According to r2SCAN+rVV10, a Cu3K3P2(0001) slab [R-3m] has a surface formation energy of 0.40 J m-2.
According to r2SCAN+rVV10, a Cu3SiTe4(112) slab [I-42m] has a surface formation energy of 0.62 J m-2.
At the r²SCAN level, an Al2C3V5(10-11) slab [R-3m] shows a surface formation energy of 2.49 J m-2.
At the r²SCAN level, the (111) surface of BaBS3 [P21/c] shows a surface formation energy of 0.35 J m-2.
According to r²SCAN, the (102) surface of Al2SbAs [I-42d] has a surface formation energy of 0.73 J m-2.
According to r²SCAN, a Rh4Ru(01-15) slab [R-3m] has a surface formation energy of 2.33 J m-2.
According to r2SCAN+rVV10, an ordered LaTe0.75S0.25(01-15) slab [R-3m] has a surface formation energy of 0.77 J m-2.
According to r²SCAN, an ordered Mg0.5Cd0.5Ag(110) slab [Fm-3m] has a surface formation energy of 0.91 J m-2.